Calculated properties

gaseous GeH2(C2H4), name: (ethylene)dihydridogermanium by binary-encounter-Bethe (BEB) theory on Hartree-Fock orbitals with an ωB97M-V threshold (remark: this method missed its lab check) -> maximum total EI cross section 10.0 Å²
amorphous indium-zinc oxide (2:1 In:Zn), O vacancy holding one H (charge 0; with one electron trapped on metals) by HSE06 on r²SCAN geometries (remark: not checked against measurements; a learned potential made the glass; such forms are almost never the stable ones; most sites may ionize in a larger cell; some sites aren't minima in HSE06; some sites ionize in HSE06; some sites have a separate and much higher structure than the next lower charge's) -> rms width of the whole ESR spectrum from In, Ga and H hyperfine splittings (mean of 11 sites) 319.9 mT, lowest root-mean-square width of the overall ESR hyperfine envelope from In, Ga and H nuclei among 11 sites 175.7 mT, largest overall EPR linewidth (standard deviation) from In, Ga and H hyperfine interactions across 11 sites 531.7 mT, 1σ spread over 11 sites in the rms width of the full EPR spectrum due to In, Ga and H hyperfine splittings 117.1 mT